First-principles data

Q: What does rev-vdW-DF2 give for Rh(CH2CHCH2)(CO) adsorbed on Al/Rh-terminated RhAl(110) precovered with 4.9 AlCl per nm² (1.01 nm² cell) (remark: an adsorbed state may be short-lived)?
A: The shortest bond from adsorbate Rh to surface Al is 2.54 Å, the shortest bond from adsorbate Rh to surface Rh is 2.99 Å, the shortest bond from adsorbate C to surface Rh is 2.20 Å, the longest Rh-C bond length within the adsorbate is 2.50 Å, the longest C-C bond length within the adsorbate is 1.48 Å and the C-O bond length within the adsorbate is 1.15 Å.